We ran DD-r²SCAN on a Nb–N defect pair (Nb<sub>Hf</sub>–N<sub>O</sub>) in monoclinic HfO<sub>2</sub> (space group P2<sub>1</sub>/c) (most favourable atomic arrangement for each defect charge) (remark: not checked against measurements) and found that its V<sub>rel</sub> (q = 0) is -2.0 Å3, its slope of the defect formation energy versus biaxial strain in the (001) plane (tensile positive) for charge state 0 is 63 meV/% and its dE_f/dε (uniaxial stress ∥ [100], tensile ε > 0, q = 0) is 15 meV/%.
We ran DD-r²SCAN on a F–Cd defect pair (F<sub>i</sub>–Cd<sub>Ga</sub>) in wurtzite GaN (space group P6<sub>3</sub>mc) (most favourable atomic arrangement for each defect charge) (remark: not checked against measurements) and found that its defect relaxation volume in charge state -1 at E<sub>F</sub> = E<sub>VBM</sub> is 16.2 Å3, its charge-state -1 relaxation volume, Fermi level pinned to the conduction band edge is 10.2 Å3, its strain derivative of the defect formation energy, dE_f/dε, for biaxial tension in the (001) plane, q = -1, E<sub>F</sub> at the VBM is -298 meV/%, its dE_f/dε for uniaxial stress ∥ [100] (ε > 0 in tension, q = -1, E<sub>F</sub> = E<sub>VBM</sub>, min. over orientations) is -110 meV/% and its max. dE_f/dε over orientations (uniaxial stress ∥ [100], tensile ε > 0, q = -1, E<sub>F</sub> = E<sub>VBM</sub>) is -92 meV/%.
When a Zr–Zr defect pair (Zr<sub>Al</sub>–Zr<sub>Al</sub>) in wurtzite AlN (space group P6<sub>3</sub>mc) (most favourable atomic arrangement for each defect charge) is calculated with r²SCAN (remark: not checked against measurements), the defect relaxation volume in charge state -1 at E<sub>F</sub> = E<sub>VBM</sub> is 19.3 Å3, the charge-state -1 relaxation volume, Fermi level pinned to the conduction band edge is 12.5 Å3, the strain derivative of the defect formation energy, dE_f/dε, for biaxial tension in the (001) plane, q = -1, E<sub>F</sub> at the VBM is -687 meV/%, the dE_f/dε for uniaxial stress ∥ [100] (ε > 0 in tension, q = -1, E<sub>F</sub> = E<sub>VBM</sub>, min. over orientations) is -276 meV/% and the max. dE_f/dε over orientations (uniaxial stress ∥ [100], tensile ε > 0, q = -1, E<sub>F</sub> = E<sub>VBM</sub>) is -229 meV/%.
When a F–C defect pair (F<sub>i</sub>–C<sub>i</sub>) in 4H-SiC (most favourable atomic arrangement for each defect charge) is calculated with HSE06 (remark: not checked against measurements), the defect relaxation volume in charge state -3 at E<sub>F</sub> = E<sub>VBM</sub> is 20.3 Å3, the charge-state -3 relaxation volume, Fermi level pinned to the conduction band edge is 19.2 Å3, the strain derivative of the defect formation energy, dE_f/dε, for biaxial tension in the (001) plane, q = -3, E<sub>F</sub> at the VBM is -484 meV/%, the dE_f/dε for uniaxial stress ∥ [100] (ε > 0 in tension, q = -3, E<sub>F</sub> = E<sub>VBM</sub>, min. over orientations) is -276 meV/% and the max. dE_f/dε over orientations (uniaxial stress ∥ [100], tensile ε > 0, q = -3, E<sub>F</sub> = E<sub>VBM</sub>) is -22 meV/%.
When a H–Zn defect pair (H<sub>i</sub>–Zn<sub>Al</sub>) in α-Al<sub>2</sub>O<sub>3</sub> (space group R-3c) (most favourable atomic arrangement for each defect charge) is calculated with HSE06 (remark: not checked against measurements), the defect relaxation volume in charge state +1 at E<sub>F</sub> = E<sub>VBM</sub> is 8.8 Å3 and the charge-state +1 relaxation volume, Fermi level pinned to the conduction band edge is 17.0 Å3.